formula	space group	theory	total magnetic moment per atom [μB/atom]
LiPbIrF6	No. 149	r²SCAN	0.00
K2HgIBr3	No. 4	r²SCAN+rVV10	0.00
AgMn2Te4	No. 227	PBE	1.00
Sr2Fe2O5	Ima2	r²SCAN+rVV10	0.00